Simulation summary

When MoAl5 (C2/c, monoclinic) is calculated with DFT-PBEsol, the density of electronic states g(E) within roughly 0.4 eV on either side of the Fermi level is 0.268 states/eV per atom.